DFT results

compound & symmetry & functional & result \\
\hline
CsIn$_3$ & No. 119 & r2SCAN & mean Cs Bader volume 40.8 Å3; mean In Bader volume 34.1 Å3 \\
F$_{12}$Fe$_3$Rb$_4$ & No. 12 & r²SCAN+U & minimum iron–fluorine bond distance d$_{min}$ 1.88 Å; minimum rubidium–fluorine bond distance d$_{min}$ 2.75 Å \\
Al$_2$Ga$_7$Y$_3$ & No. 65 & r2SCAN & R at λ = 450 nm 62 %; R at λ = 550 nm 61 %; R at λ = 633 nm 61 %; R at λ = 650 nm 61 % \\
KInS2 & C2/c & r²SCAN+rVV10 & hole effective mass along the b axis 1.9 m0; hole effective mass along a 2.0 m0; effective mass of holes along c* 20 m0 \\
CPtTi$_3$ & No. 74 & r2SCAN & ε$_2$ at 0.5 eV excluding the intraband (Drude) term 38; ε$_2$ at 0.75 eV excluding the intraband (Drude) term 34; ε$_2$ at 1 eV excluding the intraband (Drude) term 32; ε$_2$ at 1.25 eV excluding the intraband (Drude) term 31; ε$_2$ at 1.5 eV excluding the intraband (Drude) term 23; ε$_2$ at 2 eV excluding the intraband (Drude) term 17 \\
In$_2$MgSc & No. 63 & r2SCAN & volume per atom 22 Å3/atom \\
Ru$_2$Zr$_{13}$ & No. 2 & r2SCAN & volume per atom 22 Å3/atom \\
F$_3$K$_2$O$_2$V & No. 62 & r2SCAN & V$_{zz}$ at the V nucleus -5.62 ×10²¹ V/m²; asymmetry parameter of the electric field gradient at V 0.21; abs(C$_Q$) for V 7.07 MHz; highest ν$_{NQR}$(V) 1.51 MHz; V$_{zz}$ at the O nucleus 4.05 ×10²¹ V/m²; asymmetry parameter of the electric field gradient at O 0.83 \\
Al$_7$AuSr$_2$ & No. 115 & r2SCAN & orbital-resolved DOS at E$_F$ for Sr 4d (eV⁻¹ per Sr atom) 0.25; orbital-resolved DOS at E$_F$ for Au 5d (eV⁻¹ per Au atom) 0.081; orbital-resolved DOS at E$_F$ for Al 3p (eV⁻¹ per Al atom) 0.19 \\
Sc4Sb2AsP & P2/m & r2SCAN & elastic stiffness constant C$_{46}$ 16.5 GPa \\
B$_2$Co$_2$Nd & No. 139 & r2SCAN & ε$_2$ at 0.5 eV excluding the intraband (Drude) term 18; ε$_2$ at 0.75 eV excluding the intraband (Drude) term 19; ε$_2$ at 1 eV excluding the intraband (Drude) term 28; ε$_2$ at 1.25 eV excluding the intraband (Drude) term 23; ε$_2$ at 1.5 eV excluding the intraband (Drude) term 20; ε$_2$ at 2 eV excluding the intraband (Drude) term 17 \\
CaF$_{12}$Rb$_4$Zn$_3$ & No. 229 & r2SCAN & non-SOC r2SCAN band gap 5.33 eV \\